Computed values

Compound	Symmetry	Functional	Magnetic moment per atom [Bohr magnetons per atom]
YGeSbTe4	Cm, #8	r²SCAN	0.00
Sr5W3O14	P2_1/c, #14	r2SCAN+U	0.00
Ac2Ge2O7	P212121	r²SCAN	0.00
La2AlO4	I4/mmm, #139	r²SCAN	0.00